## orthorhombic In6NPSb4 (Pmm2), neutral vacancy on the In sublattice (next to 1 N), simulation box of 24 atoms
r²SCAN+SOC results
density of states N(E) averaged over approximately E_F ± 0.4 eV: 0.351 states/eV per atom

## tetragonal Pt5SiBi (P4/mmm), neutral vacancy on the Pt sublattice (11-fold site), simulation box of 28 atoms
r²SCAN results
density of states N(E) averaged over approximately E_F ± 0.4 eV: 0.398 states/eV per atom

## tetragonal Al4Cu3AgLa2 (P-4m2), neutral antisite La on the Cu sublattice (4-fold site), simulation box of 30 atoms
HSE results
density of states N(E) averaged over approximately E_F ± 0.4 eV: 0.413 states/eV per atom

## tetragonal Hf5Te4 (I4/m), Pt incorporated on the Hf sublattice (12-fold site), Pt doping level: 4%
r²SCAN-L results
density of states N(E) averaged over approximately E_F ± 0.4 eV: 0.576 states/eV per atom

## γ-CuTi-type AgTi, vanadium incorporated on the Ti sublattice, 1 out of 16
r²SCAN-L results
density of states N(E) averaged over approximately E_F ± 0.4 eV: 0.660 states/eV per atom

## tetragonal V2Sc2Ge2N (I4/mmm), neutral vacancy on the Sc sublattice, simulation box of 35 atoms
HSE results
density of states N(E) averaged over approximately E_F ± 0.4 eV: 0.584 states/eV per atom

## Sc2BiSe (R-3m), Ta substituting for Sc, 1 in 14
vdW-DF2 results
density of states N(E) averaged over approximately E_F ± 0.4 eV: 0.500 states/eV per atom

## TaWS3Se (Pm), Cl substituting for S (site 6 of 6), 1 in 12
HSE06+D3(BJ) results
remark: doubtful: the cells may differ in a second way, such as a distortion that only some of them made, so their differences needn't come from the stated change
density of states N(E) averaged over approximately E_F ± 0.4 eV: 0.228 states/eV per atom

## monoclinic AlMoTa2N2 (P21/m), W incorporated on the Ta sublattice (site 1 of 2), 1 out of 8
GGA-PBEsol results
density of states N(E) averaged over approximately E_F ± 0.4 eV: 0.399 states/eV per atom

## triclinic HgAgF6 (P-1), neutral vacancy on the Hg sublattice, simulation box of 32 atoms
GGA-PBEsol results
density of states N(E) averaged over approximately E_F ± 0.4 eV: 0.482 states/eV per atom

## monoclinic CoRhMg2Sb2 (C2/c), Ir incorporated on the Rh sublattice, 1 out of 4
HISS results
density of states N(E) averaged over approximately E_F ± 0.4 eV: 0.231 states/eV per atom
spin polarization around the Fermi energy: -1.25 %
total magnetization of the cell: 5.764 μ_B
highest spin magnetic moment among all atomic sites: 1.808 μ_B

## tetragonal Cu2SrAsSb (P4/nmm)
TASK results
density of states N(E) averaged over approximately E_F ± 0.4 eV: 0.327 states/eV per atom

## SrRu2IrGa4 (R-3m), neutral Ru-on-Sr antisite, 32-atom cell
HSEsol results
density of states N(E) averaged over approximately E_F ± 0.4 eV: 0.429 states/eV per atom

## Pd2CuAl (I4/mmm)
r²SCAN results
density of states N(E) averaged over approximately E_F ± 0.4 eV: 0.240 states/eV per atom

## Ba3Ti2O6 (I4/mmm)
GAM results
density of states N(E) averaged over approximately E_F ± 0.4 eV: 0.450 states/eV per atom

## SrAg3Al2 (P6/mmm), Mg substituting for Ag, 1 in 18
HSE results
density of states N(E) averaged over approximately E_F ± 0.4 eV: 0.370 states/eV per atom

## AlB2-type NbB2 (P6/mmm), neutral C interstitial, 24-atom cell
r²SCAN results
density of states N(E) averaged over approximately E_F ± 0.4 eV: 0.282 states/eV per atom

## rhombohedral Au3Ni8Sc (R3m), neutral vacancy on the Au sublattice (next to 1 Au, 12 Ni and 3 Sc), simulation box of 36 atoms
HSE results
density of states N(E) averaged over approximately E_F ± 0.4 eV: 0.621 states/eV per atom

## trigonal Pt4TiSe8Te2 (P3m1), neutral vacancy on the Pt sublattice (site 1 of 4), simulation box of 45 atoms
r²SCAN+D3(BJ) results
density of states N(E) averaged over approximately E_F ± 0.4 eV: 0.413 states/eV per atom
spin polarization around the Fermi energy: 3.55 %
total magnetization of the cell: 0.136 μ_B
highest spin magnetic moment among all atomic sites: 0.053 μ_B

## Y2TeSe (P63/mmc), P substituting for Se, 1 in 8
r²SCAN results
density of states N(E) averaged over approximately E_F ± 0.4 eV: 0.339 states/eV per atom

## WTlOBr4 (C2/m)
LDA results
density of states N(E) averaged over approximately E_F ± 0.4 eV: 0.577 states/eV per atom

## orthorhombic tungsten disilicide (Cmcm)
LDA results
density of states N(E) averaged over approximately E_F ± 0.4 eV: 0.367 states/eV per atom

## Au6AgIn3 (P21/m)
GGA-PBEsol results
density of states N(E) averaged over approximately E_F ± 0.4 eV: 0.316 states/eV per atom

## monoclinic PdHF6 (C2/m)
optB88-vdW results
density of states N(E) averaged over approximately E_F ± 0.4 eV: 0.683 states/eV per atom

## trigonal BiPtBaO6 (P312), neutral O self-interstitial, simulation box of 27 atoms
HSE results
density of states N(E) averaged over approximately E_F ± 0.4 eV: 0.383 states/eV per atom

## B1 titanium carbide
r²SCAN+D3(BJ)-ATM results
density of states N(E) averaged over approximately E_F ± 0.4 eV: 0.125 states/eV per atom

## trigonal Cr3Mo5N8 (P3m1), S incorporated on the N sublattice (site 7 of 8), S doping level: 4.17%
HISS results
density of states N(E) averaged over approximately E_F ± 0.4 eV: 0.242 states/eV per atom

## hexagonal niobium diselenide (P63/mmc)
r²SCAN+SOC results
density of states N(E) averaged over approximately E_F ± 0.4 eV: 0.607 states/eV per atom

## tetragonal ordered ScCu2Ga1.5Al0.5 (P-4m2), Zn incorporated on the Cu sublattice (site 1 of 3), 1 out of 16
r²SCAN results
density of states N(E) averaged over approximately E_F ± 0.4 eV: 0.465 states/eV per atom

## 5H-CaAlSi (P-6m2), Sn substituting for Si (site 3 of 3), 1 in 20
HSE results
density of states N(E) averaged over approximately E_F ± 0.4 eV: 0.256 states/eV per atom

## Ca2Ni3ZnSi4 (P-4m2), neutral Si vacancy (site 3 of 3), 30-atom cell
r²SCAN results
density of states N(E) averaged over approximately E_F ± 0.4 eV: 0.454 states/eV per atom

## orthorhombic BiSc8SbTe6 (Fmm2)
GGA-PBEsol results
density of states N(E) averaged over approximately E_F ± 0.4 eV: 0.656 states/eV per atom
arithmetic mean of the Voigt and Reuss shear moduli: 38.22 GPa
aggregate Young's modulus Y (VRH): 96.81 GPa
largest normal-mode wavenumber at the simulation cell's Brillouin-zone center: 235.7 1/cm
formation energy referenced to the Pmm2 phases of Sc4SbTe3 and Sc4BiTe3: -0.424 meV atom⁻¹
Poisson's ratio (Voigt–Reuss–Hill average): 0.267